harmonic transition-state theory on rev-vdW-DF2 predicts that the bond-breaking step CH3CH2OH* → CH3CH2O* + hydrogen adatom on ruthenium (0001) with a preadsorbed C2H5 density of 4.9 nm⁻² (slab cell with a surface area of 1.02 nm²) (remark: this method missed its lab check on clean surfaces' barriers; the layer has a lower arrangement that the search missed; the layer rearranges into a lower form than its reference; the search may have missed a lower arrangement of the layer; any barrier to entering the layer is left out) has a log10 of the reactive sticking probability at 300 °C, assuming no blocking by the layer of -1.7. harmonic transition-state theory on r2SCAN+rVV10//rev-vdW-DF2 predicts that the dissociation of adsorbed NH3 into adsorbed NH2 and H on Mo(321) with 1.2 preadsorbed ethylbenzene molecules per nm² (1.67 nm² cell, PhEt: ethylbenzene) (remark: the same calculation in rev-vdW-DF2 missed its lab check on clean surfaces' barriers; any barrier to entering the layer is left out) has a log10 of the reactive sticking probability at 300 °C, assuming no blocking by the layer of 0.0. harmonic transition-state theory on RPBE//rev-vdW-DF2 gives the bond-breaking step (CH3)3CNH2* → CH3C(CH2)(CH3)NH2* + hydrogen adatom on rhodium (111) with a preadsorbed CH2CHCH2 density of 3.0 nm⁻² (slab cell with a surface area of 1.01 nm²) (remark: any barrier to entering the layer is left out; may be too fast, as any rise to the separated fragments isn't counted) a log10 of the reactive sticking probability at 300 °C, assuming no blocking by the layer of -25.7. harmonic transition-state theory on optB88-vdW//rev-vdW-DF2 predicts that the reaction Ir(cod)(Cp)* → Ir(cyclo[CCHCHCHCH])(cod)* + H* on Ir(111) precovered with 1.2 (Cp) per nm² (1.61 nm² cell, cod: 1,5-cyclooctadiene) (remark: the same calculation in rev-vdW-DF2 missed its lab check on clean surfaces' barriers; any barrier to entering the layer is left out; may be too fast, as any rise to the separated fragments isn't counted) has a log10 of the reactive sticking probability at 300 °C, assuming no blocking by the layer of 0.0.